Simulation summary

compound	symmetry	system	functional	remark	result
HfZrO4	Pc	Mg on Hf's site next to Ta on Hf's site, polar orthorhombic phase, Hf and Zr in alternate (001) planes, charge -2, spin 1/2, about C1 symmetry, nucleus: Zr with 7 O at 2.04 to 2.27 Å, 3.41 Å from the atom with the most spin	hybrid DFT (HSE06)	hardly checked against measurements for such a metal; the isotropic part is numerically unsure by about 3 MHz; the isotropic part lacks core polarization	⁹¹Zr Fermi contact term A_iso -9.00 MHz
hydroxylated monoclinic HfO2(-111) slab carrying 2.3 bridging and 2.3 terminal OH groups per square nanometer	-	band of the Mo-O stretch of O bonded to three Hf and Mo (mixed with the Mo-O stretch of OH bonded to Hf and Mo; Hf-O stretch of O bonded to three Hf and Mo; one mode per cell) at the reacting site after the step O-MoF5* + H2O → O-MoF4(OH)* + HF (earlier: MoF6 binds at O-H and loses F as HF), slab model with a cell area of 1.3 nm²	r²SCAN+rVV10	not checked against measurements; other bonds also changed, which the equation doesn't show; the product may have lower forms	IIR per cell (E ⊥ surface) 65 km/mol